| formula | space group | measured | method | remark | formation energy [eV atom⁻¹] |
|---|---|---|---|---|---|
| monoclinic In5GaN6 | Pm, no. 6 | - | PBE | - | 0.03 |
| rhombohedral GaB12C2 | R-3m, no. 166 | - | optB86b-vdW | doubtful: it includes the strain energy of another functional's geometry | 0.00 |
| Y2O2Se | I4/mmm | - | PBEsol | - | -3.17 |
| tetragonal Cd2STe | P4/mmm, no. 123 | - | PBE | - | -0.31 |
| rocksalt cadmium monoxide | - | formation enthalpy = -258.2 kJ/mol (monteponite) | r2SCAN | - | -1.26 |
| Pt3Ni3Sn2 | P-4m2 | - | PBEsol | - | -0.33 |
| monoclinic Ga5N2Sb2As | C2, no. 5 | - | PET-MAD-S 1.6 (machine-learned potential) | - | -0.15 |
| hexagonal MgSnS2 | P-6m2, no. 187 | - | LDA | - | -0.65 |
| trigonal zinc germanium dinitride (ZnGeN2) | P3m1, no. 156 | - | revPBE+D3(BJ) | - | 0.00 |
| Ba2BiTaO6 | Pmm2 | - | LDA | doubtful: it includes the strain energy of another functional's geometry | -2.72 |
| cubic germanium(II) sulfide (GeS) | F-43m, no. 216 | GeS (orthorhombic, Pnma): formation enthalpy = -69 kJ/mol | rVV10 | - | -0.12 |
| trigonal ZrMo2ReS8 | P3m1, no. 156 | - | r2SCAN | doubtful: it includes the strain energy of another functional's geometry | -0.90 |